DFT results

| formula | case | functional | remark | result |
|---|---|---|---|---|
| gaseous Ir(C5Me5)(CO)2 | name: dicarbonyl(pentamethylcyclopentadienyl)iridium | PBE0-D3(BJ)//ωB97X-D3(BJ) | not checked against measurements | IE_v 6.84 eV; IP_ad 6.67 eV |
| gaseous WF4(NH2) | name: amidotetrafluorotungsten | B2GP-PLYP-D3(BJ)//ωB97X-D3(BJ) | not checked against measurements | IE_v 8.80 eV; IP_ad 8.43 eV; vertical electron affinity 0.88 eV; adiabatic electron affinity 1.45 eV; VDE (anion) 2.12 eV |
| gaseous ZnEt(NH2) | name: amido(ethyl)zinc | B2GP-PLYP-D3(BJ)//ωB97X-D3(BJ) | not checked against measurements | IE_v 8.84 eV; IP_ad 8.56 eV |
| gaseous LaF3 | name: lanthanum trifluoride | PBE0-D3(BJ)//ωB97X-D3(BJ) | - | IE_v 12.15 eV; IP_ad 11.54 eV |
| gaseous ZrF(OH) | name: fluoro(hydroxo)zirconium | CCSD(T)//ωB97X-D3(BJ) | not checked against measurements; a ground state's spin is unsure; not a one-electron transition, so may not be a spectrum's first strong band | IE_v 6.94 eV |
| gaseous IrCl(PF3)2 | name: chlorobis(trifluorophosphine)iridium | B2GP-PLYP-D3(BJ)//ωB97X-D3(BJ) | not checked against measurements | IE_v 9.56 eV; IP_ad 9.19 eV; vertical electron affinity 1.68 eV; adiabatic electron affinity 2.35 eV; VDE (anion) 3.07 eV |
| gaseous BH3(CO) | name: carbonyltrihydridoboron | ωB97M-V//ωB97X-D3(BJ) | not checked against measurements | IE_v 12.27 eV; adiabatic ionization energy (rearranged cation) 10.55 eV; adiabatic electron affinity 0.11 eV; VDE (anion) 1.32 eV |
| gaseous WO2Cl | name: chlorodioxotungsten | PBE0-D3(BJ)//ωB97X-D3(BJ) | not checked against measurements | IE_v 10.09 eV; IP_ad 9.48 eV; vertical electron affinity 2.30 eV; adiabatic electron affinity 2.44 eV; VDE (anion) 2.57 eV |
| gaseous CrF5 | name: chromium pentafluoride | ωB97M-V//ωB97X-D3(BJ) | not checked against measurements | IE_v 13.25 eV; vertical electron affinity 5.26 eV; adiabatic electron affinity 5.77 eV |
| gaseous C5Me5H | name: pentamethylcyclopentadiene | B2GP-PLYP-D3(BJ)//ωB97X-D3(BJ) | - | IE_v 7.31 eV; IP_ad 7.07 eV |
| gaseous ScCl3(NCMe) | name: (acetonitrile)trichloroscandium | ωB97M-V//ωB97X-D3(BJ) | not checked against measurements | IE_v 10.61 eV; IP_ad 9.77 eV; vertical electron affinity 0.19 eV; adiabatic electron affinity 1.31 eV; VDE (anion) 2.84 eV |
| gaseous SiF3(OCH2CF3) | name: trifluoro(2,2,2-trifluoroethoxy)silane | B2GP-PLYP-D3(BJ)//ωB97X-D3(BJ) | not checked against measurements | IE_v 12.75 eV; IP_ad 11.40 eV |